We ran PBEsol on full-Heusler TaFe2Al [Fm-3m] and found that its theoretical density is 10.62 g/cm³, its average nearest-neighbor distance ⟨dNN⟩ is 2.531 Å, its a-axis lattice constant is 5.846 Å and its mean distance between the tantalum site and the 8 closest atoms is 2.531 Å.

When TiSiC2 [P63mc] is calculated with PBEsol, the theoretical density is 3.586 g/cm³, the average nearest-neighbor distance ⟨dNN⟩ is 1.928 Å, the a-axis lattice constant is 3.170 Å, the length of lattice vector c is 10.64 Å and the mean distance between the titanium site and the 4 closest atoms is 2.010 Å.

We ran PBEsol on Pb2ZrHfO6 [P4mm] and found that its theoretical density is 9.099 g/cm³, its average nearest-neighbor distance ⟨dNN⟩ is 2.129 Å, its a-axis lattice constant is 5.811 Å, its length of lattice vector c is 4.216 Å and its mean distance between the hafnium site and the 5 closest atoms is 2.050 Å.

When KRbMn2F6 [Fm-3m] (+1.5% biaxial strain in the (001) plane) is calculated with PBE, the theoretical density is 3.635 g/cm³, the average nearest-neighbor distance ⟨dNN⟩ is 2.319 Å, the shortest F–neighbor distance in the first coordination shell is 2.114 Å, the longest F–X distance (X = first-shell neighbor) is 2.170 Å and the perpendicular strain ε⊥ along the (001) normal is -1.106 %.

When ordered ZnS0.5Se0.5 [P-4m2] is calculated with PBEsol, the theoretical density is 4.840 g/cm³, the average nearest-neighbor distance ⟨dNN⟩ is 2.359 Å, the a-axis lattice constant is 3.886 Å, the length of lattice vector c is 5.494 Å and the shortest distance between zinc and a neighbouring atom is 2.338 Å.

When rock-salt LaP [Fm-3m] is calculated with PBEsol, the theoretical density is 5.285 g/cm³, the average nearest-neighbor distance ⟨dNN⟩ is 2.988 Å, the a-axis lattice constant is 5.977 Å and the mean distance between the phosphorus site and the 6 closest atoms is 2.988 Å. Experimentally, it has a density of 5.18 g/cm³ (cubic) and a = 6.02 Å (cubic).

When MoPtS4 [P-6m2] is calculated with rev-vdW-DF2, the theoretical density is 6.233 g/cm³, the average nearest-neighbor distance ⟨dNN⟩ is 2.430 Å, the a-axis lattice constant is 3.263 Å, the length of lattice vector c is 12.12 Å and the mean distance between the platinum site and the 6 closest atoms is 2.428 Å.

We ran PBEsol on InGa2AlSe6 [Cm] and found that its theoretical density is 5.337 g/cm³, its average nearest-neighbor distance ⟨dNN⟩ is 2.459 Å, its a-axis lattice constant is 16.65 Å, its b is 3.870 Å, its length of lattice vector c is 7.455 Å and its angle β between the conventional lattice vectors a and c is 102.0 °.

When purple plague (AuAl2) is calculated with PBE, the theoretical density is 7.496 g/cm³, the average nearest-neighbor distance ⟨dNN⟩ is 2.623 Å, the a-axis lattice constant is 6.058 Å and the mean distance between the aluminum site and the 4 closest atoms is 2.623 Å. Experiment gives it a density of 7.5 g/cm³ (C1) and a = 6 Å (fluorite, 298 K).

We ran PBE on Ba3Cu2As4 [C2/m] and found that its theoretical density is 5.496 g/cm³, its average nearest-neighbor distance ⟨dNN⟩ is 2.762 Å, its a-axis lattice constant is 17.14 Å, its b is 4.423 Å, its length of lattice vector c is 7.282 Å and its angle β between the conventional lattice vectors a and c is 113.4 °.

We ran PBEsol on InGa3Sb3As [P3m1] and found that its theoretical density is 5.553 g/cm³, its average nearest-neighbor distance ⟨dNN⟩ is 2.605 Å, its a-axis lattice constant is 4.305 Å, its length of lattice vector c is 14.24 Å and its mean distance between the antimony site and the 4 closest atoms is 2.682 Å.

When SnMoO5 [Pmn2_1] is calculated with PBEsol, the theoretical density is 4.988 g/cm³, the average nearest-neighbor distance ⟨dNN⟩ is 1.871 Å, the a-axis lattice constant is 3.774 Å, the b is 3.880 Å, the length of lattice vector c is 13.40 Å and the mean distance between the molybdenum site and the 6 closest atoms is 1.927 Å.

When Ag2TaNbO6 [R-3] is calculated with PBEsol, the theoretical density is 8.137 g/cm³, the average nearest-neighbor distance ⟨dNN⟩ is 2.064 Å, the a-axis lattice constant is 5.473 Å, the length of lattice vector c is 13.82 Å and the mean distance between the silver site and the 3 closest atoms is 2.358 Å.

We ran LDA on ordered RbCl0.5I0.5 [R-3m] and found that its theoretical density is 3.617 g/cm³, its average nearest-neighbor distance ⟨dNN⟩ is 3.306 Å, its a-axis lattice constant is 4.741 Å, its length of lattice vector c is 23.58 Å and its mean distance between the rubidium site and the 6 closest atoms is 3.375 Å.

We ran PBE+D3(BJ) on CaCdBr4 [C2/m] and found that its theoretical density is 4.288 g/cm³, its average nearest-neighbor distance ⟨dNN⟩ is 2.821 Å, its a-axis lattice constant is 12.81 Å, its b is 4.104 Å, its length of lattice vector c is 7.079 Å and its angle β between the conventional lattice vectors a and c is 100.7 °.

We ran PBE on cubic perovskite BaTiO3 (-2% biaxial strain in the (001) plane) and found that its theoretical density is 6.051 g/cm³, its average nearest-neighbor distance ⟨dNN⟩ is 2.154 Å, its shortest Ba–neighbor distance in the first coordination shell is 2.795 Å, its longest Ba–X distance (X = first-shell neighbor) is 2.846 Å and its perpendicular strain ε⊥ along the (001) normal is 1.566 %. When unstrained BaTiO3 (cubic perovskite, Pm-3m) is measured, the density is 6 g/cm³ (approximate).